According to r2SCAN meta-GGA, LaCoSb in I4_1md, tetragonal has a density of states within about 0.2 eV of the Fermi energy of 1.081 states/eV per atom, a Voigt–Reuss–Hill shear modulus of 19.21 GPa, an E_VRH of 53.83 GPa, an elastic stiffness constant C11 of 121.9 GPa, an elastic stiffness constant C12 of 59.11 GPa and an elastic stiffness constant C13 of 83.03 GPa. According to r²SCAN+rVV10, Sr3Ir in P6_322, hexagonal has an E_form of -0.12 eV atom⁻¹.